Calculated properties

r²SCAN gives orthorhombic ordered Ba$_{0.4}$Ca$_{0.6}$ (Cmce, no. 64) a Ba 5d PDOS at E$_F$ (states/eV/Ba atom) of 0.68 and a Ca 3d PDOS at E$_F$ (states/eV/Ca atom) of 0.42.
r²SCAN shifted to the HSE06 gap gives RaAm(CO3)2F (R-3m) an index of refraction at 589 nm for light polarized perpendicular to the c-axis of 1.82 and a refractive index n in the crystallographic c direction at λ = 589 nm of 1.64.
r²SCAN shifted to the HSE06 gap gives orthorhombic MgTeO$_3$ (Pnma, no. 62) a refractive index n along [100] at λ = 589 nm of 1.95, a refractive index n$_b$ at 589 nm of 2.03 and a refractive index n in the crystallographic c direction at λ = 589 nm of 1.96.
r²SCAN gives orthorhombic Zr$_4$NiGa$_3$ (Pmm2, no. 25) an imaginary dielectric function ε$_2$ (interband only) at 0.5 eV of 81, an imaginary dielectric function ε$_2$ (interband only) at 0.75 eV of 59, an imaginary dielectric function ε$_2$ (interband only) at 1 eV of 36, an imaginary dielectric function ε$_2$ (interband only) at 1.25 eV of 21, an imaginary dielectric function ε$_2$ (interband only) at 1.5 eV of 21 and an imaginary dielectric function ε$_2$ (interband only) at 2 eV of 14.
r²SCAN+U predicts that PbCdMn2F8 (Cmmm) has an electron effective mass m* of 0.80 m_0.
r²SCAN predicts that Zn7Sb2O12 (C2/c) has an E$_f$ of -1.61 eV per atom.
r²SCAN gives orthorhombic Co$_4$Ni$_3$Pt (Pmma, no. 51) a bulk resistivity times mean free path along the axis where the product is largest of 11.5 ×10⁻¹⁶ Ω m² and a current spin polarisation P of 58 %.
r²SCAN gives L21 Ru$_2$MnGa a bulk modulus B$_0$ of 225 GPa.
r²SCAN+rVV10 gives monoclinic C$_5$H$_9$N$_2$O$_4$P (P2$_1$, no. 4) an energy above the ground-state hull of 138 meV/atom, a cohesion energy of 4.70 eV per atom and a calculated density of 1.64 g/cm³.
r²SCAN predicts that monoclinic CaNbSi$_2$O$_7$ (C2, no. 5) has a stiffness coefficient c$_{44}$ of 75.2 GPa, a stiffness coefficient c$_{55}$ of 95.3 GPa, a stiffness coefficient c$_{66}$ of 65.9 GPa, a stiffness coefficient c$_{15}$ of -21.5 GPa, a stiffness coefficient c$_{25}$ of 39.3 GPa and a stiffness coefficient c$_{35}$ of 8.8 GPa.
r²SCAN+U predicts that CrMoSiO6 (P42nm) has a size of the Mo NMR quadrupolar coupling C$_Q$ of 6.15 MHz, a position of the highest-frequency peak in the molybdenum NQR spectrum of 1.79 MHz, a silicon electric field gradient (V$_{zz}$) of 0.70 ×10²¹ V/m² and a Si-site field-gradient asymmetry parameter of 0.32.
r²SCAN+rVV10 predicts that BrO2RbS (Pmmn, No. 59) has a size of the S NMR quadrupolar coupling C$_Q$ of 29.1 MHz, a position of the highest-frequency peak in the sulfur NQR spectrum of 15.2 MHz, a bromine electric field gradient (V$_{zz}$) of 18.4 ×10²¹ V/m², a Br-site field-gradient asymmetry parameter of 0.43, a size of the Br NMR quadrupolar coupling C$_Q$ of 138 MHz and a position of the highest-frequency peak in the bromine NQR spectrum of 71.0 MHz.
r²SCAN gives tetragonal Ca$_2$Ir$_2$GaSi (P4mm, no. 99) a cell volume per atom of 20.4 A^3/atom.
r²SCAN gives orthorhombic Y$_2$Rh$_2$CuSi$_3$ (Amm2, no. 38) a bulk modulus B$_0$ of 141 GPa.
r²SCAN+rVV10 shifted to the HSE06 gap predicts that orthorhombic C$_3$F$_4$ (Pbcn, no. 60) has a zero-frequency electronic refractive index of 1.54, a clamped-ion dielectric permittivity ε(∞) of 2.36, a refractive index at a wavelength of 589 nm of 1.55, a Δn (long-wavelength limit) of 0.019, a Δn(589 nm) of 0.024 and an Abbe number of 64.
r²SCAN gives Sr7CaPt2O12 (R32) a Pt 5d PDOS per atom integrated over occupied states of 7.7, a band center ε_5d − E$_{VBM}$ of occupied Pt states of -3.71 eV, an O 2p PDOS per atom integrated over occupied states of 5.2 and a band center ε_2p − E$_{VBM}$ of occupied O states of -2.43 eV.
r²SCAN gives tetragonal ZrTa$_5$Nb$_4$ (P4/mmm, no. 123) a L* value of 74, a CIELAB a* of 6, a CIE b* of -1 and a metric chroma C*$_{ab}$ of 6.
r²SCAN+U gives rhombohedral Tl$_4$PaNp$_3$O$_{12}$ (R-3, no. 148) a mean atoms-in-molecules (AIM) basin volume for Tl of 25.5 Å3, a mean atoms-in-molecules (AIM) basin volume for Pa of 15.4 Å3, a mean atoms-in-molecules (AIM) basin volume for Np of 15.1 Å3 and a mean atoms-in-molecules (AIM) basin volume for O of 13.9 Å3.
r²SCAN+rVV10 gives cubic ordered KBr$_{0.75}$Cl$_{0.25}$ (Pm-3m, no. 221) a computed E$_{gap}$ of 5.20 eV.
r²SCAN+rVV10 gives tetragonal CsTlSnCl$_4$ (I4mm, no. 107) a Cs 5p PDOS per atom integrated over occupied states of 6.0, a band center ε_5p − E$_{VBM}$ of occupied Cs states of -8.72 eV, a Tl 6s PDOS per atom integrated over occupied states of 2.0, a band center ε_6s − E$_{VBM}$ of occupied Tl states of -5.25 eV, a Tl 6p PDOS per atom integrated over occupied states of 0.6 and a Sn 5s PDOS per atom integrated over occupied states of 1.9.
r²SCAN predicts that hexagonal BaRh$_3$Ga$_2$ (P6/mmm, no. 191) has a Ba 5p PDOS per atom integrated over occupied states of 5.9, a DOS-weighted average of E − E$_F$ over occupied Ba 5p states of -12.96 eV, a Rh 4d PDOS per atom integrated over occupied states of 8.5, a DOS-weighted average of E − E$_F$ over occupied Rh 4d states of -1.99 eV, a Ga 4s PDOS per atom integrated over occupied states of 1.2 and a DOS-weighted average of E − E$_F$ over occupied Ga 4s states of -6.78 eV.
r²SCAN predicts that ScWMo2 (Imm2) has an intensity reflection coefficient at 450 nm of 57 %, an intensity reflection coefficient at 550 nm of 60 %, an intensity reflection coefficient at 633 nm of 63 % and an intensity reflection coefficient at 650 nm of 63 %.
r²SCAN gives triclinic ScTi$_9$N$_9$ (P-1, no. 2) an average QTAIM charge of Sc of 1.73 e, an average QTAIM charge of Ti of 1.67 e and an average QTAIM charge of N of -1.86 e.
r²SCAN gives tetragonal FePd$_3$Al$_4$ (P4/mmm, no. 123) a largest spin magnetic moment in an atom-centered sphere of 1.50 μ_B.